Simulation summary

We ran r²SCAN-D4//ωB97X-D3(BJ) on the gas-phase dissociative electron attachment e⁻ + Me2S2 → CH3SSCH2 + H⁻ (parent molecule: dimethyl disulfide) (remark: not checked against measurements) and found that its thermochemical reaction threshold ΔE(0 K) is 3.15 eV.
We ran B2GP-PLYP-D3(BJ)//ωB97X-D3(BJ) on the ionizing collision of an electron with a free CH$_3$F molecule producing CH$_2$F + H⁺ + 2e (remark: this method's mean absolute error is over its lab check's limit) and found that its thermochemical reaction threshold ΔE(0 K) is 17.77 eV.
We ran r²SCAN-D4//ωB97X-D3(BJ) on the gas-phase dissociative ionization e⁻ + Nb(SiH3)F4 → NbF4 + SiH3⁺ + 2 e⁻ (remark: not checked against measurements) and found that its thermochemical reaction threshold ΔE(0 K) is 10.13 eV.
We ran r²SCAN-D4//ωB97X-D3(BJ) on the gas-phase dissociative electron attachment e⁻ + Ru(allyl)2(cod) → Ru(allyl)(cod) + allyl⁻ (cod: 1,5-cyclooctadiene) (remark: not checked against measurements) and found that its thermochemical reaction threshold ΔE(0 K) is 1.85 eV.
When the gas-phase ion-pair formation e⁻ + n-C3F7OCH3 → CH3OCFCF2CF3⁺ + F⁻ + e⁻ (parent molecule: heptafluoropropyl methyl ether) is calculated with PBE0-D3(BJ)//ωB97X-D3(BJ) (remark: not checked against measurements), the thermochemical reaction threshold ΔE(0 K) is 9.24 eV.
When the gas-phase dissociative electron attachment e⁻ + SnEtCl3 → SnEtCl2 + Cl⁻ is calculated with B2GP-PLYP-D3(BJ)//ωB97X-D3(BJ) (remark: not checked against measurements), the thermochemical reaction threshold ΔE(0 K) is 0.18 eV.
When the gas-phase dipolar dissociation SiH$_3$(NiPr$_2$) + e⁻ → SiH$_3$⁻ + NiPr$_2$⁺ (rearranged) + e⁻ is calculated with PBE0-D3(BJ)//ωB97X-D3(BJ) (remark: not checked against measurements), the thermochemical reaction threshold ΔE(0 K) is 7.39 eV.
When the gas-phase dissociative electron attachment e⁻ + Mo(MeCp)(CO)2 → Mo(MeCp)(CO)⁻ + CO is calculated with B2GP-PLYP-D3(BJ)//ωB97X-D3(BJ) (remark: not checked against measurements; a ground state's spin is unsure; spin-contaminated; an electronic state is unsure), the thermochemical reaction threshold ΔE(0 K) is 1.57 eV.